Compound	System	Functional	Remark	Result
transfer of H from adsorbed Mo((CH3)3CN)2Cl2 to the surface, giving Mo(CH3C(CH2)(CH3)N)((CH3)3CN)Cl2* and H*, on Mo(110) carrying 11.4 O per nm²	simulation cell of 1.75 nm² in the surface plane	optB88-vdW//rev-vdW-DF2	the same calculation in rev-vdW-DF2 missed its lab check on clean surfaces' barriers; the layer has a lower arrangement that the search missed; the barrier may be too high, as the path starts above the reactants' lowest state; the layer rearranges into a higher form than its reference, and a lower one may exist	apparent activation barrier, referenced to the gas-phase reactant -0.45 eV; transition-state energy relative to that on the clean surface, both referenced to the gas phase 4.28 eV
surface reaction HCOOH* → HCO* + OH* on Ru(10-15) precovered with 1.8 (EtCp)/nm²	simulation cell of 1.69 nm² in the surface plane	rev-vdW-DF2	this method missed its lab check on clean surfaces' barriers; any barrier to entering the layer is left out	apparent activation barrier, referenced to the gas-phase reactant -0.79 eV
CH3CH(CH3)OH* → CH3CH(CH3)O* + H* on Rh(111) precovered with 1.3 hfac nm⁻²	1.57 nm² cell, hfac: hexafluoroacetylacetonate	rev-vdW-DF2	this method missed its lab check on clean surfaces' barriers; the barrier may be too high, as the path starts above the reactants' lowest state; any barrier to entering the layer is left out	apparent activation barrier, referenced to the gas-phase reactant -0.19 eV